Calculated properties

crystal & symmetry & system & theory & remark & result \\
\hline
the reaction SiHN(CH3)2* → N(CH3)2* + SiH* on Si-terminated PtSi(011) (axes b < a < c) & - & - & rev-vdW-DF2 & - & N-Si distance in the transition state (breaking bond) 2.73 Å; magnitude of the transition state's imaginary frequency (rigid slab) 91 cm-1; net Bader charge on the adsorbate in the transition state -0.03 e; zero-point correction to the forward barrier -0.05 eV \\
amorphous Ga-Zn oxide (Ga:Zn = 1:2) & - & O atom (neighbours Ga at 1.86 Å (which has 4 O), Zn at 1.92 Å (4 O), Zn at 2.15 Å (4 O), Zn at 2.27 Å (4 O); 2.61 Å from the defect) at an O vacancy (charge +1; the missing O was bonded to 4 Zn; nearest metals Zn at 1.7 Å, Zn at 2.1 Å, Zn at 2.1 Å, Zn at 2.6 Å and Zn at 3.2 Å) & LAK on r2SCAN geometries & a learned potential made the glass; this form is never the stable one in HSE06 & net s spin on the atom (in its PAW sphere) 0.010 electrons; net p spin on the atom (in its PAW sphere) 0.037 electrons \\
3C-SiC & F-43m & Rh on Si's site, in the growth that favours it most, with chemical potentials relative to the elements of -1.1 eV for Rh and -0.59 eV for Si & r2SCAN with HSE06 band edges + a polaron self-interaction correction & not checked against measurements & formation energy with Fermi level at valence band top (charge 0) 4.60 eV \\
gaseous VO & - & name: vanadium monoxide & B2GP-PLYP-D3(BJ)//ωB97X-D3(BJ) & this method's mean absolute error is over its lab check's limit & adiabatic ionization energy 7.22 eV \\